## C6H5ClN2 (P-1)
HISS results
calculated E_g (direct): 4.085 eV

## In3NiCo2 (I4/mmm), ordering with I4/mmm symmetry, 67% of pairs unlike
GGA-PBEsol results
density of states N(E) averaged over approximately E_F ± 0.4 eV: 0.721 states/eV per atom
spin polarization P close to the Fermi level: -16.54 %
maximum local spin moment: 0.663 Bohr magnetons
ΔE vs. P4/mmm order: 6.432 meV/atom

## WTaHf2S8 (P3m1)
r2SCAN+rVV10 results
C33: 43.20 GPa
C44: 14.07 GPa
ν_VRH: 0.209

## Co5Cu (Cmmm), under biaxial strain of +2.25% in the (100) plane, other dimensions fixed
HSE03 results
calculated bandgap: 0.0 eV